First-principles data

1. tetragonal lanthanum vanadate: GGA-PBEsol energy of formation -3.12 eV/atom
2. ordered Cd0.75Mg0.25Se0.5S0.5 in R3m, 4 + 4 superlattice: r²SCAN energy of formation -0.96 eV/atom
3. MgCdC3 in P2/c, 2 + 2 superlattice: GGA-PBEsol energy of formation 0.63 eV/atom
4. LaFeGe in P4/nmm: LDA (remark: doubtful: it includes the strain energy of another functional's geometry) energy of formation -0.58 eV/atom
5. PdPtTe2 in P-3m1, 3 + 3 superlattice: SevenNet-l3i5 (machine-learned potential) energy of formation -0.31 eV/atom
6. ordered Co2Zr0.5Ti0.5Si2 in Pmmn, 2 + 2 superlattice: PET-OMat-S (machine-learned potential) energy of formation -0.71 eV/atom
7. LiPdCu6 in P4/nmm, 2 + 2 superlattice: HSE06 energy of formation -0.09 eV/atom
8. ordered GePoTe0.5S0.5 in Pm, 1 + 1 superlattice: OFR2 (remark: doubtful: it includes the strain energy of another functional's geometry) energy of formation -0.01 eV/atom
9. Fe3Ir in P63/mmc: SevenNet-0 (machine-learned potential) energy of formation -0.11 eV/atom
10. CrRu2ZnGa in Pmmn, 2 + 2 superlattice: r²SCAN energy of formation -0.09 eV/atom
11. NbMoC2 in P63/mmc: vdW-DF energy of formation -0.11 eV/atom
12. CuGeAsS in R3m: GGA-PBEsol energy of formation -0.22 eV/atom
13. AgIn3As2Se2 in P-4m2: r²SCAN energy of formation -0.45 eV/atom
14. Al2SeSBrCl in Pm, 2 + 2 superlattice: PET-OMAD-S+D3(BJ) (machine-learned potential) energy of formation -1.17 eV/atom
15. MgZnSn2Sb4 in I-4, 3 + 3 superlattice: LDA (remark: doubtful: it includes the strain energy of another functional's geometry) energy of formation -0.05 eV/atom
16. Co2Ag in I4/mmm: AM05 (remark: doubtful: it includes the strain energy of another functional's geometry) energy of formation 0.30 eV/atom
17. ScInAl2Sb4 in P3m1, 1 + 1 superlattice: GGA-PBEsol energy of formation -0.11 eV/atom
18. Mo2NiPt in P2/m, 4 + 4 superlattice: r²SCAN energy of formation -0.14 eV/atom
19. NbMo2Ru3 in P-6m2: r²SCAN (remark: doubtful: it includes the strain energy of another functional's geometry) energy of formation 0.08 eV/atom
20. silver gallium selenide (AgGaSe2) in P-4m2: LDA energy of formation -0.36 eV/atom; vs measured: AgGaSe2 (I-42d): formation enthalpy = -239.4 kJ/mol, or -0.6203 eV/atom (298 K, EMF)
21. CoNi in P4/nmm: r²SCAN energy of formation -0.01 eV/atom
22. Zr8MnNi in C2/m, 1 + 1 superlattice: r²SCAN energy of formation -0.02 eV/atom
23. alpha′-Ag3In in Pm-3m: RPA@r²SCAN energy of formation -0.06 eV/atom
24. La2AlFeO6 in R-3m, 2 + 2 superlattice: r²SCAN (remark: doubtful: it includes the strain energy of another functional's geometry) energy of formation -3.08 eV/atom
25. BiInAs2 in R3m: PET-OMAD-S (machine-learned potential) energy of formation 0.03 eV/atom
26. Au8CuAgIn2 in Pmma, 2 + 2 superlattice: PET-OMat-S (machine-learned potential) energy of formation -0.08 eV/atom
27. cubic BaNbO3: r²SCAN energy of formation -3.17 eV/atom
28. ordered CaMg0.75Cd0.25 in Im-3m: optB88-vdW (remark: doubtful: it includes the strain energy of another functional's geometry) energy of formation -0.18 eV/atom
29. NbPd in P4/nmm: HSE06 energy of formation -0.39 eV/atom
30. rock-salt indium phosphide in Fm-3m: GGA-PBEsol energy of formation -0.03 eV/atom; vs measured: InP (F-43m): formation enthalpy = -88.7 kJ/mol (298 K)
31. LiMgIr4Sn4 in P21/m, 2 + 2 superlattice: r²SCAN energy of formation -0.35 eV/atom
32. ordered CaHf0.5Ti0.5Sb2 in P2/m, 1 + 1 superlattice: GGA-PBEsol energy of formation -0.70 eV/atom